| formula | symmetry | case | functional | remark | result |
|---|---|---|---|---|---|
| B₄N₂PAs | P3m1 | P = 6 GPa | HISS | doubtful | computed direct band gap 1.304 eV |
| Cs2SeI4 | I4/mmm | -2.4% biaxial strain in the (001) plane | optB88-vdW | - | computed direct band gap 1.407 eV |
| RbKSb₂S₄ | C2 | (001) biaxial strain, ε = +1.6% | TASK | - | computed direct band gap 2.818 eV |
| Cs₂SF₄Cl₂ | I4/m | lattice fixed to that of Cs₂SeF₄Cl₂ | HSE06 | - | computed direct band gap 3.084 eV |
| CdHg₂In₃Sb₃Se₃ | Cm | - | B3PW91 | - | computed direct band gap 0.456 eV |
| Ba₂HfS₄ | I4/mmm | - | HISS+SOC | - | computed direct band gap 2.154 eV |
| Ba₂SrSO₆ | Fm3̄m | - | r2SCAN | - | computed direct band gap 4.331 eV |
| MgWS4 | P2/c | -3% biaxial strain in the (100) plane | HSE06 | - | computed direct band gap 0.583 eV; ΔE vs. the undeformed cell 13.68 meV per atom; mean in-plane stress σ∥ (positive = tensile) -3.615 GPa |
| RbCaH₂F | P4/mmm | under uniaxial strain of -0.8% in the [100] direction | WC | - | computed direct band gap 2.865 eV |
| Ruddlesden-Popper Ba₂SnO₄ | I4/mmm | - | SOGGA11-X | - | computed direct band gap 6.840 eV |
| Zn₄InGaO₇ | P6₃/mmc | (112̄0) biaxial strain, ε = -1.2% | PBE0 | - | computed direct band gap 3.519 eV |
| GeSnO₄ | Pmmm | - | LDA | - | computed direct band gap 0.782 eV |